First-principles data

Formula	Case	Theory	Remark	Result
otherwise H-covered Si(110)	band of the bend of GeH bonded to Ge and two Si (mixed with the wag of AsH2 bonded to Ge; 2 modes per cell) at the reacting site after the step AsH3(g) → AsH2* + H* (at two bonded surface atoms (bare Ge and bare Ge)), 1.3 nm² cell	r2SCAN+rVV10	the product may have lower forms	intensity-weighted centroid of the harmonic frequencies 579 cm-1; harmonic freq. (deuterated, H → D) 417 cm-1
SiO$_{2}$(101) (α-cristobalite, 4.9 single silanols/nm²)	band of the bend of OH bonded to Si (mixed with the Si-O stretch of OH bonded to Si; 2 modes per cell) at the reacting site after the step O-HfI3* + H2O → O-HfI2(OH)* + HI (earlier: HfI4 binds at O-H and loses I as HI), 1.6 nm² cell	rev-vdW-DF2	such values missed their lab check in r2SCAN+rVV10; the product may have lower forms	intensity-weighted centroid of the harmonic frequencies 864 cm-1
amorphous InGaZnO4 with 6.9 OH per nm²	band of the Ga-O stretch of OH bonded to Ga (mixed with the Sn-O stretch of O bonded to Ga, In and Sn; Ga-O stretch of O bonded to Ga, In and Sn; 2 modes per cell) at the reacting site after the step O-SnMe3* + H2O → O-SnMe2(OH)* + CH4 (earlier: SnMe4 binds at O-H and loses Me as CH4), 1.2 nm² cell	r2SCAN+rVV10	such values missed their lab check in r2SCAN+rVV10; one small patch, and a learned potential made the glass; the product may have lower forms	intensity-weighted centroid of the harmonic frequencies 662 cm-1; harmonic freq. (deuterated, H → D) 658 cm-1
Ru(0001) with no preadsorbed species	band of the W-F stretch of F bonded to W (one mode per cell) at the reacting site before the step WF5* → WF4* + F* (earlier: WF6 dissociates at its bond to F), 1.0 nm² cell	r2SCAN+rVV10	such values missed their lab check in r2SCAN+rVV10	harmonic normal-mode frequency 680 cm-1
AlN(10-10), with one NH2 on each top Al and one H on each top N	band of the N-H stretch of weakly hydrogen-bonded NH bonded to Al and Hf (one mode per cell) at the reacting site after the step N-H* + Hf(NEtMe)4 → N-Hf(NEtMe)3* + HNEtMe, 0.9 nm² cell	rev-vdW-DF2	the product may have lower forms	harmonic normal-mode frequency 3294 cm-1
aminated monoclinic HfO2(001), with 3.8 bridging NH2 and 3.8 bridging OH per nm²	band of the twist of NH2 bonded to two Hf (mixed with the wag of NH2 bonded to two Hf; one mode per cell) at the reacting site before the step N-H* + SiMe3(NMe2) → N-SiMe3* + HNMe2, 1.1 nm² cell	rev-vdW-DF2	such values missed their lab check in r2SCAN+rVV10; less sure, as it couples to atoms that were held	harmonic normal-mode frequency 668 cm-1